Simulation summary

Formula  System  Functional  Remark  Result
non-crystalline Al2O3 carrying 7.2 OH per nm² of surface  surface Al atom (bonded to 5 O, and to O of the adsorbate; 1.9 Å below the adsorbate-free surface's top heavy atom) beside intact adsorbed benzaldehyde, coverage = 0.90/nm2  PBEsol ΔSCF on r2SCAN+rVV10 geometries  its lab check passed, but had no case like this; one small patch, and a learned potential made the glass; the surface is metastable, as it has a lower form  Al 2p3/2 BE shift from the substrate signal 0.76 eV
clean RuAl(110) surface  Al atom (in C4H10AlO; bonded to O and C, and to 2 Ru of the surface) of reacted AlMe2(OiPr) (split into C4H10AlO (on Al and Ru) and CH3 (on Ru)), coverage = 1.00/nm2  r2SCAN ΔSCF on r2SCAN+rVV10 geometries  its lab check passed, but had no case like this; other products may be lower  Al 2p3/2 BE shift from the substrate signal 0.80 eV; Al 2p3/2 initial-state shift vs. the substrate line 0.61 eV; final-state (screening) contribution to the Al 2p3/2 binding energy shift from the substrate line 0.19 eV